Calculated properties

According to DFT (r2SCAN), ordered Cd0.75Zn0.25O (Pmn21) has a mean force-constant self-term for Cd of 146 N/m, a mean force-constant self-term for Zn of 168 N/m and a mean force-constant self-term for O of 164 N/m.

At the r²SCAN+rVV10 level, Cs2BeSe2 (Cmmm) shows a mean force-constant self-term for Cs of 24 N/m, a mean force-constant self-term for Be of 176 N/m and a mean force-constant self-term for Se of 101 N/m.

According to DFT (r2SCAN), gamma-CuBr (F-43m) has a mean force-constant self-term for Cu of 42 N/m and a mean force-constant self-term for Br of 86 N/m.

At the DFT (r2SCAN) level, chalcopyrite NaPN2 (I-42d) shows a mean force-constant self-term for Na of 69 N/m, a mean force-constant self-term for P of 743 N/m and a mean force-constant self-term for N of 416 N/m.

At the DFT (r2SCAN) level, Ge3O4 (Pbam) shows a mean force-constant self-term for Ge of 251 N/m and a mean force-constant self-term for O of 206 N/m.

According to DFT (r2SCAN), ZrCrSi (Pnma) has a mean force-constant self-term for Zr of 179 N/m, a mean force-constant self-term for Cr of 140 N/m and a mean force-constant self-term for Si of 176 N/m.

At the DFT (r2SCAN) level, Ni2AuSn4 (R-3m) shows a mean force-constant self-term for Ni of 108 N/m, a mean force-constant self-term for Au of 96 N/m and a mean force-constant self-term for Sn of 114 N/m.

According to DFT (r2SCAN), Cu2Sb-type MnAlGe (P4/nmm) has a mean force-constant self-term for Mn of 159 N/m, a mean force-constant self-term for Al of 116 N/m and a mean force-constant self-term for Ge of 149 N/m.

According to r²SCAN+rVV10, ScSb3S6 (P21/m) has a mean force-constant self-term for Sc of 97 N/m, a mean force-constant self-term for Sb of 131 N/m and a mean force-constant self-term for S of 108 N/m.

At the DFT (r2SCAN) level, MgTiRhAl (F-43m) shows a mean force-constant self-term for Mg of 137 N/m, a mean force-constant self-term for Ti of 178 N/m, a mean force-constant self-term for Rh of 131 N/m and a mean force-constant self-term for Al of 136 N/m.

According to DFT (r2SCAN), Cu3(OH)2F4 (P21/c) has a mean force-constant self-term for Cu of 233 N/m, a mean force-constant self-term for O of 417 N/m, a mean force-constant self-term for H of 244 N/m and a mean force-constant self-term for F of 103 N/m.

According to DFT (r2SCAN), Zn2OS (I-42d) has a mean force-constant self-term for Zn of 135 N/m, a mean force-constant self-term for O of 179 N/m and a mean force-constant self-term for S of 170 N/m.

At the r²SCAN+rVV10 level, Ba2Mg2As2O (P63/mmc) shows a mean force-constant self-term for Ba of 86 N/m, a mean force-constant self-term for Mg of 110 N/m, a mean force-constant self-term for As of 86 N/m and a mean force-constant self-term for O of 138 N/m.

According to r²SCAN+rVV10, AgCd2GaSe4 (I-42m) has a mean force-constant self-term for Ag of 48 N/m, a mean force-constant self-term for Cd of 90 N/m, a mean force-constant self-term for Ga of 154 N/m and a mean force-constant self-term for Se of 128 N/m.

According to DFT (r2SCAN), KErW2O8 (C2/c) has a mean force-constant self-term for K of 41 N/m, a mean force-constant self-term for Er of 220 N/m, a mean force-constant self-term for W of 824 N/m and a mean force-constant self-term for O of 263 N/m.

According to DFT (r2SCAN), GeIrSe (P21) has a mean force-constant self-term for Ge of 192 N/m, a mean force-constant self-term for Ir of 296 N/m and a mean force-constant self-term for Se of 207 N/m.

At the r²SCAN+U level, MnZrF6 (R-3) shows a mean force-constant self-term for Mn of 165 N/m, a mean force-constant self-term for Zr of 477 N/m and a mean force-constant self-term for F of 115 N/m.

At the DFT (r2SCAN) level, Sr2CaO3 (P-3m1) shows a mean force-constant self-term for Sr of 135 N/m, a mean force-constant self-term for Ca of 120 N/m and a mean force-constant self-term for O of 99 N/m.

At the DFT (r2SCAN) level, LiCuO2 (C2/m) shows a mean force-constant self-term for Li of 44 N/m, a mean force-constant self-term for Cu of 438 N/m and a mean force-constant self-term for O of 220 N/m.

According to DFT (r2SCAN), olivine-type NaErGeO4 has a mean force-constant self-term for Na of 63 N/m, a mean force-constant self-term for Er of 251 N/m, a mean force-constant self-term for Ge of 595 N/m and a mean force-constant self-term for O of 233 N/m.

According to DFT (r2SCAN), ScAuSi (P-6m2) has a mean force-constant self-term for Sc of 115 N/m, a mean force-constant self-term for Au of 134 N/m and a mean force-constant self-term for Si of 143 N/m.

At the DFT (r2SCAN) level, BaBiSbO6 (P-31c) shows a mean force-constant self-term for Ba of 78 N/m, a mean force-constant self-term for Bi of 491 N/m, a mean force-constant self-term for Sb of 550 N/m and a mean force-constant self-term for O of 198 N/m.

At the DFT (r2SCAN) level, NaTiVS4 (Cm) shows a mean force-constant self-term for Na of 31 N/m, a mean force-constant self-term for Ti of 121 N/m, a mean force-constant self-term for V of 133 N/m and a mean force-constant self-term for S of 129 N/m.

According to DFT (r2SCAN), NdCrGe3 (P63/mmc) has a mean force-constant self-term for Nd of 87 N/m, a mean force-constant self-term for Cr of 130 N/m and a mean force-constant self-term for Ge of 124 N/m.